Simulation summary

Sn2Pb3Si3 (space group R3m, no. 160) | vdW-DF3-opt1 | average DOS within approximately ±0.2 eV of the Fermi level: 0.441 states/eV per atom
CaPt3Al2 (space group P6/mmm) | r2SCAN | atomic volume: 17.6 Å3/atom
WTi2C3 (space group Amm2, no. 38) | LDA | average DOS within approximately ±0.2 eV of the Fermi level: 0.742 states/eV per atom
CaWO4 (space group P2/c, no. 13) | GW (G0W0@HSE06) | calculated electronic band gap: 5.84 eV
V2Sn (space group I4/mmm), +1% biaxial strain in the (100) plane | r2SCAN+SOC | average DOS within approximately ±0.2 eV of the Fermi level: 0.631 states/eV per atom | average band velocity magnitude at EF: 3.357 10⁵ m/s | E_strain: 2.184 meV atom⁻¹ | average in-plane normal stress (+ tensile, − compressive): 2.267 GPa
Tl2HgSiSe4 (space group I-42m, no. 121), ε_biax = +1.5% in the (100) plane | MN12-SX | calculated electronic band gap: 1.88 eV
AlGeTe3 (space group C2/m, no. 12) | rVV10 | bulk modulus K: 28 GPa
ZrTa2C (space group P63/mmc, no. 194) | HSE12s+SOC | average DOS within approximately ±0.2 eV of the Fermi level: 0.747 states/eV per atom